DFT results

| compound | space group | system | method | γ_surf [J m-2] |
|---|---|---|---|---|
| (001) tetragonal ScTiAs surface | #129 | - | r2SCAN+rVV10 | 1.4 |
| (01-18) rhombohedral Mg3Rh4Sb surface | #166 | - | DFT-r2SCAN | 1.7 |
| (021) orthorhombic CaNiSn3 surface | #65 | spin-restricted | DFT-r2SCAN | 0.8 |
| (20-21) hexagonal Sc3Tc surface | #194 | - | DFT-r2SCAN | 1.2 |
| (010) orthorhombic Mg3TeSe2 surface | #71 | - | r2SCAN+rVV10 | 0.5 |
| (20-1) triclinic Ni7PdSi8 surface | #2 | spin-restricted | DFT-r2SCAN | 1.8 |
| (100) orthorhombic CuGaSeS surface | #25 | - | DFT-r2SCAN | 0.5 |
| (11-20) trigonal Pb3Mn5V2O16 surface | #164 | - | r2SCAN+U | 1.1 |
| (100) monoclinic Sb2TeSe2 surface | #12 | - | r2SCAN+rVV10 | 0.2 |
| (301) tetragonal Ba5Bi3O surface | #140 | - | DFT-r2SCAN | 0.5 |
| (001) orthorhombic Cu2GeTe2Se surface | #36 | - | r2SCAN+rVV10 | 0.4 |
| (101) tetragonal MgAs2 surface | #98 | - | DFT-r2SCAN | 0.7 |
| (100) monoclinic NaCrGe2O6 surface | #15 | - | r2SCAN+U | 1.1 |
| (51-2) monoclinic AgCdGaTe3 surface | #8 | - | DFT-r2SCAN | 0.3 |
| (012) orthorhombic ZnSiAsP surface | #24 | - | r2SCAN+rVV10 | 1.0 |
| Hf9Re4As | P63/mmc | (10-11) surface | DFT-r2SCAN | 2.3 |